Calculated properties

Sr<sub>2</sub>EuPaO<sub>6</sub> (C2/m, monoclinic) by r2SCAN => mean electron effective mass 12.00 electron masses
Hf<sub>3</sub>Pt<sub>4</sub>Bi<sub>2</sub>Sb<sub>2</sub> (I-42m, tetragonal) by r2SCAN => mean electron effective mass 0.26 electron masses